Computed values

r²SCAN predicts that Pd2SnGe (space group Pmc2_1, #26) has an interband imaginary permittivity ε″ at 3 eV of 12 and an interband imaginary permittivity ε″ at 5 eV of 8.4.

r²SCAN predicts that MgTi4Ir5 (space group P4/mmm, #123) has an interband imaginary permittivity ε″ at 0.5 eV of 79, an interband imaginary permittivity ε″ at 0.75 eV of 27, an interband imaginary permittivity ε″ at 1 eV of 25, an interband imaginary permittivity ε″ at 1.25 eV of 24, an interband imaginary permittivity ε″ at 1.5 eV of 21 and an interband imaginary permittivity ε″ at 2 eV of 23.

r²SCAN predicts that MgAg2Au (space group P4/mmm) has an interband imaginary permittivity ε″ at 0.5 eV of 51, an interband imaginary permittivity ε″ at 0.75 eV of 29, an interband imaginary permittivity ε″ at 1 eV of 14, an interband imaginary permittivity ε″ at 1.25 eV of 7.3, an interband imaginary permittivity ε″ at 1.5 eV of 6.1 and an interband imaginary permittivity ε″ at 2 eV of 7.2.

r²SCAN gives Sr2Cu5Si3 (space group Ibam, #72) an interband imaginary permittivity ε″ at 0.5 eV of 108, an interband imaginary permittivity ε″ at 0.75 eV of 59, an interband imaginary permittivity ε″ at 1 eV of 37, an interband imaginary permittivity ε″ at 1.25 eV of 24, an interband imaginary permittivity ε″ at 1.5 eV of 18 and an interband imaginary permittivity ε″ at 2 eV of 12.